{"compound": "InAs (F-43m) with Sc on 3.12% of the In sites (5.6×10²⁰ cm⁻³)", "system": "periodic array of neutral dopants, at the undoped r2SCAN+rVV10 lattice, no spin-orbit coupling", "method": "LAK on r²SCAN geometries", "remark": "not checked against measurements", "number of itinerant carriers in the host bands per dopant": 0.00}
{"compound": "Si3Ge (P-4m2) with Mn on 6.25% of the Ge sites (7.5×10²⁰ cm⁻³)", "system": "ordered alloy, periodic array of neutral dopants, at the undoped r2SCAN lattice, no spin-orbit coupling", "method": "LAK on r²SCAN geometries", "remark": "not checked against measurements; one dopant per cell can't show mixed charge states", "number of itinerant carriers in the host bands per dopant": 0.00}
{"compound": "4H-SiC (space group P6₃mc) with 1.56% of the Si atoms replaced by Pb (7.6×10²⁰ cm⁻³)", "system": "periodic array of neutral dopants, site beside 4 C (hexagonal), at the undoped r2SCAN lattice, site symmetry 3m, no spin-orbit coupling", "method": "DFT (r2SCAN)", "remark": "not checked against measurements; another form is close in energy, and other methods may prefer it", "number of itinerant carriers in the host bands per dopant": 0.00}
{"compound": "yttrium-doped InP (F-43m) with a dopant concentration of 6.1×10²⁰ atoms/cm³ (3.12% of the indium replaced)", "system": "periodic array of neutral dopants, at the undoped r2SCAN+rVV10 lattice, no spin-orbit coupling", "method": "LAK on r²SCAN geometries", "remark": "not checked against measurements", "number of itinerant carriers in the host bands per dopant": 0.00}
{"compound": "oxygen-doped SiGe (F-43m) with a dopant concentration of 7.3×10²⁰ atoms/cm³ (3.12% of the silicon replaced)", "system": "ordered alloy, periodic array of neutral dopants, at the undoped r2SCAN lattice, site symmetry 3m, no spin-orbit coupling", "method": "HSE06 on r²SCAN geometries", "remark": "not checked against measurements; another form is close in energy, and other methods may prefer it; one dopant per cell can't show mixed charge states", "number of itinerant carriers in the host bands per dopant": 0.00}
{"compound": "scandium-doped InP (F-43m) with a dopant concentration of 6.1×10²⁰ atoms/cm³ (3.12% of the indium replaced)", "system": "periodic array of neutral dopants, at the undoped r2SCAN+rVV10 lattice, no spin-orbit coupling", "method": "TASK on r²SCAN geometries", "remark": "not checked against measurements", "number of itinerant carriers in the host bands per dopant": 0.00}
{"compound": "4H-SiC:O (P63mc, [O] = 1.3×10²¹ cm⁻³, 2.78% of C sites)", "system": "periodic array of neutral dopants, site beside 4 Si (quasi-cubic), at the undoped r2SCAN lattice, site symmetry m, no spin-orbit coupling", "method": "DFT (r2SCAN)", "remark": "not checked against measurements; another form is close in energy, and other methods may prefer it; one dopant per cell can't show mixed charge states", "number of itinerant carriers in the host bands per dopant": 0.00}
{"compound": "In2O3 (Ia-3) with B on 3.12% of the In sites (9.5×10²⁰ cm⁻³)", "system": "periodic array of neutral dopants, site beside 6 O, at the undoped r2SCAN lattice, site symmetry 1, no spin-orbit coupling", "method": "DFT (r2SCAN)", "remark": "not checked against measurements; another form is close in energy, and other methods may prefer it", "number of itinerant carriers in the host bands per dopant": 0.00}
{"compound": "S-doped InGaZnO4 (R3m, 1.56% of O sites, 7.7×10²⁰ cm⁻³)", "system": "crystal with Ga and Zn in separate layers, periodic array of neutral dopants, site beside 1 Ga and 3 Zn, at the undoped r2SCAN lattice, site symmetry 3m, no spin-orbit coupling", "method": "DFT (r2SCAN)", "remark": "not checked against measurements; another form is close in energy, and other methods may prefer it", "number of itinerant carriers in the host bands per dopant": 0.00}
{"compound": "2H-WS2 (P63/mmc) with a substitutional Si_S density of 7.7×10²⁰ cm⁻³ (2.08% of the S sublattice)", "system": "bulk layered crystal, periodic array of neutral dopants, at the undoped r2SCAN+rVV10 lattice, no spin-orbit coupling", "method": "LAK on r²SCAN+rVV10 geometries", "remark": "not checked against measurements; one dopant per cell can't show mixed charge states", "number of itinerant carriers in the host bands per dopant": 0.00}
{"compound": "In2O3 (Ia-3) doped with lanthanum to 4.8×10²⁰ cm⁻³ (1.56% of the indium sites)", "system": "periodic array of neutral dopants, site beside 6 O, at the undoped r2SCAN lattice, site symmetry 2, no spin-orbit coupling", "method": "LAK on r²SCAN geometries", "remark": "not checked against measurements; another form is close in energy, and other methods may prefer it", "number of itinerant carriers in the host bands per dopant": 0.00}
{"compound": "N-doped Si3Ge (P-4m2, 2.08% of Ge sites substituted, 2.5×10²⁰ cm⁻³)", "system": "ordered alloy, periodic array of neutral dopants, at the undoped r2SCAN lattice, site symmetry m, no spin-orbit coupling", "method": "DFT (r2SCAN)", "remark": "not checked against measurements; another form is close in energy, and other methods may prefer it; one dopant per cell can't show mixed charge states", "number of itinerant carriers in the host bands per dopant": 0.00}
{"compound": "cubic SrTiO3 (Pm-3m) doped with Ge on 3.7% of the Ti sites (6.2×10²⁰ cm⁻³)", "system": "periodic array of neutral dopants, at the undoped r2SCAN lattice, no spin-orbit coupling", "method": "DFT (r2SCAN)", "remark": "not checked against measurements", "number of itinerant carriers in the host bands per dopant": 0.00}
{"compound": "HfS2 (P-3m1) with V replacing 2.08% of the Hf atoms, i.e. 3.1×10²⁰ V atoms per cm³", "system": "bulk layered crystal, periodic array of neutral dopants, at the undoped r2SCAN+rVV10 lattice, no spin-orbit coupling", "method": "LAK on r²SCAN+rVV10 geometries", "remark": "not checked against measurements; one dopant per cell can't show mixed charge states", "number of itinerant carriers in the host bands per dopant": 0.00}
{"compound": "GaAs (F-43m) with Tl on 3.12% of the Ga sites (6.9×10²⁰ cm⁻³)", "system": "periodic array of neutral dopants, at the undoped r2SCAN lattice, no spin-orbit coupling", "method": "HSE06 on r²SCAN geometries", "remark": "not checked against measurements", "number of itinerant carriers in the host bands per dopant": 0.00, "calculated undoped host band gap [eV]": 1.304, "calculated HOMO–LUMO gap of the doped supercell over the sampled k-points [eV]": 1.262}
{"compound": "Zn2SnO4 (P4122):W_Sn 25%, 3.1×10²¹ cm⁻³", "system": "periodic array of neutral dopants, at the undoped r2SCAN lattice, no spin-orbit coupling", "method": "HSE06 on r²SCAN geometries", "remark": "not checked against measurements; one dopant per cell can't show mixed charge states", "number of itinerant carriers in the host bands per dopant": 0.00}